DFT results

Hf2GaSi [Pmn21] by GGA-PBEsol -> lattice parameter a 3.722 Å, b-axis lattice constant 7.067 Å, unit-cell edge length c 5.298 Å, calculated density 10.84 g/cm^3, mean nearest-neighbour distance 2.586 Å
In2Te3 [Imm2] by GGA-PBE -> lattice parameter a 4.459 Å, b-axis lattice constant 13.39 Å, unit-cell edge length c 6.382 Å, calculated density 5.337 g/cm^3, mean nearest-neighbour distance 2.810 Å, mean nearest-neighbour (NN) distance of tellurium for a coordination number of 2 2.845 Å [expt.: In2Te3 (F-43m): density 5.798 g/cm³ (X-ray)]
α-copper indium selenide, Sn on the In site, 1 in 8 by GGA-PBEsol -> lattice parameter a 5.784 Å, unit-cell edge length c 11.63 Å, ⟨d_NN⟩ (dopant site, 4-fold coordination) 2.717 Å, per-atom volume change ΔV/V_0 0.709 %
ordered Si0.125Ge0.875 [P-43m], P on the Si site, 1 in 4 by GGA-PBE -> lattice parameter a 5.737 Å, ⟨d_NN⟩ (dopant site, 4-fold coordination) 2.463 Å, per-atom volume change ΔV/V_0 0.530 %
Al3PAsSb [P3m1] by GGA-PBE -> lattice parameter a 4.112 Å, unit-cell edge length c 10.11 Å, calculated density 3.463 g/cm^3, mean nearest-neighbour distance 2.474 Å, minimum interatomic distance 2.388 Å
ordered PtS0.5Se1.25Te0.25 [Cm], As on the S site (site 1 of 2), 25% As by PBE+D3(BJ) -> lattice parameter a 11.71 Å, b-axis lattice constant 3.774 Å, unit-cell edge length c 11.64 Å, ⟨d_NN⟩ (dopant site, 3-fold coordination) 2.536 Å, per-atom volume change ΔV/V_0 -0.917 %
niobium(IV) selenide [P63/mmc] by PBE+D3(BJ) -> lattice parameter a 3.422 Å, unit-cell edge length c 24.29 Å, calculated density 6.762 g/cm^3, mean nearest-neighbour distance 2.594 Å, average spacing between adjacent layers 6.073 Å [expt.: a = 3.44, c = 25.24 Å (4H, phase reported at Nb excess x 0.05-0.17); NbSe2 (2H, P63/mmc): density 6.3 g/cm³]
CaAu5 [F-43m] by GGA-PBEsol -> lattice parameter a 7.720 Å [expt.: a = 7.747 Å (C15b)]
TaNbN2 [P3m1] by r²SCAN -> lattice parameter a 2.962 Å, unit-cell edge length c 16.82 Å
Ni [Fm-3m] by GGA-PBE -> lattice parameter a 3.517 Å, calculated density 8.962 g/cm^3, mean nearest-neighbour distance 2.487 Å, mean nearest-neighbour (NN) distance of nickel for a coordination number of 12 2.487 Å [expt.: a = 3.524 Å (fcc), density 8.9 g/cm³ (cubic, 293 K)]
rocksalt zirconium(III) nitride [Fm-3m], H on the N site, 1 in 16 by GGA-PBEsol -> lattice parameter a 4.551 Å, ⟨d_NN⟩ (dopant site, 6-fold coordination) 2.296 Å, per-atom volume change ΔV/V_0 -0.074 %
Zn2BiNbN4 [Pm], under -0.75% of biaxial strain in the (010) plane (on the ordered crystal's own axes) by GGA-PBEsol -> lattice parameter a 5.290 Å, b-axis lattice constant 3.196 Å, unit-cell edge length c 6.142 Å
ScSbO4 [Cmmm], Y on the Sc site, 1 in 4 by GGA-PBE -> lattice parameter a 6.721 Å, b-axis lattice constant 7.060 Å, unit-cell edge length c 3.193 Å, ⟨d_NN⟩ (dopant site, 6-fold coordination) 2.222 Å, per-atom volume change ΔV/V_0 2.922 %
MgZn2Te3 [P3m1] by r²SCAN -> lattice parameter a 4.395 Å, unit-cell edge length c 10.84 Å
RhCoAl2 [P4/mmm], Zn on the Co site, 25% Zn by GGA-PBE -> lattice parameter a 2.978 Å, unit-cell edge length c 5.866 Å, ⟨d_NN⟩ (dopant site, 8-fold coordination) 2.615 Å, per-atom volume change ΔV/V_0 3.284 %
AuCuSn2 [Pnnm] by GGA-PBEsol -> lattice parameter a 5.248 Å, b-axis lattice constant 7.262 Å, unit-cell edge length c 4.307 Å, calculated density 10.08 g/cm^3, mean nearest-neighbour distance 2.675 Å, minimum interatomic distance 2.624 Å
Ru2Co3AgAl6 [P-3m1] by GGA-PBE -> lattice parameter a 4.191 Å, unit-cell edge length c 10.32 Å
NbWS3Te [P3m1] by PBE+D3(BJ) -> lattice parameter a 3.227 Å, unit-cell edge length c 12.73 Å
Zn3PbSn2P6 [P-4m2] by GGA-PBE -> lattice parameter a 4.076 Å, unit-cell edge length c 17.09 Å
Ba3ZrSn2O9 [P4/mmm], K on the Ba site (site 1 of 2), 1 in 6 by GGA-PBEsol -> lattice parameter a 4.156 Å, unit-cell edge length c 12.42 Å, ⟨d_NN⟩ (dopant site, 12-fold coordination) 2.975 Å, per-atom volume change ΔV/V_0 -0.242 %
TiTaCN [R3m], S substituting for N, 1 in 7 by GGA-PBEsol -> lattice parameter a 3.100 Å, unit-cell edge length c 15.29 Å, ⟨d_NN⟩ (dopant site, 6-fold coordination) 2.380 Å, per-atom volume change ΔV/V_0 3.636 %
ordered Ga0.2Al0.8P [R3m] by GGA-PBE -> lattice parameter a 3.894 Å, unit-cell edge length c 47.67 Å, calculated density 2.647 g/cm^3, mean nearest-neighbour distance 2.383 Å, minimum interatomic distance 2.380 Å
ordered Si0.25Ge1.75Mo [Pm] by GGA-PBEsol -> lattice parameter a 6.286 Å, b-axis lattice constant 3.425 Å, unit-cell edge length c 8.521 Å, angle between the a and c axes of the conventional cell 90.08 degrees
Ga3AlP4 [Amm2] by GGA-PBE -> lattice parameter a 3.895 Å, b-axis lattice constant 7.789 Å, unit-cell edge length c 11.01 Å, calculated density 3.580 g/cm^3, mean nearest-neighbour distance 2.383 Å, mean nearest-neighbour (NN) distance of gallium for a coordination number of 4 2.386 Å